ordered BaSr0.5Ca3.5Cd (space group I4mm) by GGA-PBEsol -> energy of formation -0.1 eV per atom
ordered Y3Al0.5Ga0.5N (space group Fm-3m) by MACE-MPA-0 (machine-learned potential) -> energy of formation -1.0 eV per atom